Simulation summary

| compound | space group | system | method | result |
|---|---|---|---|---|
| monoclinic Ni$_{6}$Mn$_{5}$Fe | C2/m, No. 12 | - | MEAM (force field) | B$_{0}$ 162 GPa |
| Ba2Pt4Ga3Sb | C222 | neutral Ga vacancy (4-fold site), 30-atom cell, from the pure elements | DFT-PBEsol | defect formation enthalpy ΔH$_{f}$ 1.30 eV |